When Se1 Te1 Ti1 (space group No. 160) is calculated with rev-vdW-DF2, the energy of formation is -0.82 eV/atom. When Ag3Zn3AlSn (space group Pm) (on the lattice of Ag3Zn3InSn) is calculated with GGA-PBEsol (remark: doubtful), the density of states within about 0.2 eV of the Fermi level is 0.314 states/eV per atom. When Ge2 Se3 Sn1 (space group No. 8) is calculated with GGA-PBE, the shortest distance from Se to its first shell of neighbours is 2.621 Å and the longest distance from Se to its first shell of neighbours is 3.218 Å. We ran GGA-PBEsol on cadmium manganese selenide (CdMnSe2) (space group No. 156) and found that its largest spin moment on one atom is 4.184 μB.